DFT results

Li2La2Si3 (space group Cmcm, no. 63)
functional: DFT-r2SCAN
unscreened plasma energy of free electrons: 1.64 eV
least unscreened plasma energy over polarisations: 1.17 eV
lowest plasmon: 13.44 eV
sunlight absorbed by an opaque piece: 53 %
daylight through a 10 nm film: 25 %
width of hyperbolic range: 0.00 eV